Within r2SCAN meta-GGA, BaPtZn [Pnma] is found to have a D(EF) of 0.32 per eV per atom.

AgAuBaBi2 [P21/m] was studied in r2SCAN+rVV10, where its Bader partial charge averaged over Ba sites equals 1.32 e, its Bader partial charge averaged over Ag sites equals -0.38 e, its Bader partial charge averaged over Au sites equals -0.63 e and its Bader partial charge averaged over Bi sites equals -0.15 e.

Within r2SCAN meta-GGA, LaP2Ti [R-3m] is found to have an optical reflectivity R at 450 nm of 44 %, an optical reflectivity R at 550 nm of 42 %, an optical reflectivity R at 633 nm of 41 % and an optical reflectivity R at 650 nm of 41 %.

NiPdZr2 [Amm2] was studied in r2SCAN meta-GGA, where its Zr 4d electron count per atom (filled states) equals 3.0, its barycentre of the filled part of the Zr 4d band referenced to the Fermi energy equals -2.26 eV, its Ni 3d electron count per atom (filled states) equals 8.8, its barycentre of the filled part of the Ni 3d band referenced to the Fermi energy equals -2.23 eV, its Pd 4d electron count per atom (filled states) equals 9.1 and its barycentre of the filled part of the Pd 4d band referenced to the Fermi energy equals -4.33 eV.